Calculated properties

compound, symmetry, case, method, result
VMoPd₁₀, "C2/m, #12", -, PET-OMat-S (machine-learned potential), lowest optical phonon at the zone centre (negative if imaginary) 64.52 cm⁻¹
SrZn2O3, Immm, -, rigid-ion Morse (force field), shear modulus (Hill average) 59.79 GPa; Young's modulus (Hill average) 154.6 GPa; Poisson's ratio (Hill average) 0.293; longitudinal speed of sound in a polycrystal 5.786 km/s; transverse speed of sound in a polycrystal 3.129 km/s; elastic Debye temperature 453.2 K
Hg3BiI3, Pm, -1.5% uniaxial strain along [010], DFT-r2SCAN, reflectance at 589 nm 27.65 %; refractive index at 589 nm 3.019; extinction coefficient at 589 nm 0.734; refractive index at 193 nm 1.661; extinction coefficient at 193 nm 1.518
Y₃Ir, "Cmcm, #63", at p = 6 GPa, DFT (LDA), density of states within about 0.2 eV of the Fermi level 1.091 states/eV per atom